According to HSE06, substitutional indium on the zinc site in AgZnAlF6 (space group P-31c, No. 163) (remark: further charges may be stable) has an E(+/-) - E_VBM of 3.25 eV and an E_CBM - E(+/-) of 1.39 eV.
According to r2SCAN, a (0001) slab of Zr2GaC (space group R-3m, No. 166) (terminated by Zr over C and, on the other side, terminated by Ga over Zr) has an average surface energy of 2.01 J m⁻² and a mean tensile surface stress τ (in-plane average) of 2.1 N/m.
At the HSE06 level, diffusion of the Mg(Sc)-V(Sc) complex in bixbyite Sc2O3 (charge state -4) (remark: The guest and the vacancy have formal charges of one sign, so they may repel, and be kept together only by the definition; this method missed its lab check) shows a 3D migration barrier of 2.37 eV.
At the r2SCAN+rVV10 with HSE06 band edges level, a sulfur-on-cadmium antisite in ordered CdSe0.5S0.5 (space group P3m1, No. 156) (on the 1b lattice site, (x, y, z) = (1/3, 2/3, 0.48)) shows a no. of unpaired electrons for defect charge +2 of 0.00, a no. of unpaired electrons for defect charge +1 of 1, a no. of unpaired electrons for defect charge 0 of 0.00, a no. of unpaired electrons for defect charge -1 of 1 and a no. of unpaired electrons for defect charge -2 of 0.00.
At the HSE06 level, a (001) slab of MgTe2O5 (space group Pbcn, No. 60) (terminated by Te over O, from the bulk band edges) shows an electron affinity χ of 1.72 eV.
According to r2SCAN, a (010) slab of Li2BaSi (space group Pmmn, No. 59) (terminated by Li over BaSi) has an azimuthally averaged tensile surface stress of 0.9 N/m.
At the r2SCAN+rVV10 level, a (010) slab of BaSrZn3 (space group Cmcm, No. 63) (terminated by Ba over Zn) shows a cleavage energy of 37.8 meV Å⁻² and an azimuthally averaged tensile surface stress of 0.5 N/m.
At the r2SCAN with HSE06 band edges level, substitutional magnesium on the thulium site in TmAcWO6 (space group P312, No. 149) (remark: 4f levels left out) shows an acceptor ionization energy (0/-) of 1.24 eV and an E_CBM - E(0/-) of 3.44 eV.